[r²SCAN+D3(BJ)+SOC] LaScSe2(11-20) surface in R-3m, 15.9 Å thin film (remark: doubtful: it includes the strain energy of another functional's geometry): surface formation energy = 1.11 J m-2
[HISS] TaWMo2 in Imm2: computed band gap = 0.00 eV
[PET-OMAD-S (machine-learned potential)] Hf4Zn5GaAl6 in Cm, closely spaced impurity pair: energy of the pair relative to the two isolated defects = 0.114 eV
[r2SCAN meta-GGA] V3B2 in P4/mbm, cobalt substitutional on vanadium (12-fold site), 1 of 18 replaced: lattice parameter a = 5.683 Å, cell length c = 3.002 Å, doped-site bond distance d_avg, averaged over the 12 nearest neighbours = 2.480 Å, volumetric strain based on volume per atom = -0.782 %
[rVV10] MnSn2O2Cl2 in C2/m, atomically thin sheet, 2-layer (remark: not the ground state): net magnetization = 0.71 μ_B/atom
[r2SCAN meta-GGA] Fe3Co3Ni(110) surface in I4mm, 5.2 Å thin film: work function Φ = 4.43 eV
[PET-OMAD-S (machine-learned potential)] LaAuAl3Ga3 in P4mm: modulus of rigidity (Hill average) = 22.54 GPa, VRH Young's modulus = 61.45 GPa, frequency of the highest optical mode at Γ in the computed cell = 348.5 cm-1, mixing energy relative to LaAuGa6 and LaAuAl6 in the P4/mmm structure = -28.02 meV per atom, Hill-averaged Poisson ratio = 0.363, polycrystalline longitudinal sound velocity = 3.952 km/s
[DFT (PBEsol)] rock salt neptunium arsenide(001) surface, 11.4 Å thin film: work function Φ = 3.85 eV